Computed values

Q: What does DFT-PBEsol give for volume diffusion of H in BCC Nb (remark: the same calculation in r2SCAN missed its lab check)?
A: The substitutional H energy relative to the most stable H site there is 2.51 eV and the energy of the H interstitial relative to the lowest-energy H configuration there is 0.00 eV.

Task: estimate the r²SCAN+rVV10 result for H diffusion in bulk Ru (remark: the same calculation in r2SCAN missed its lab check).
Answer: substitutional H energy relative to the most stable H site there 2.55 eV and energy of the H interstitial relative to the lowest-energy H configuration there 0.00 eV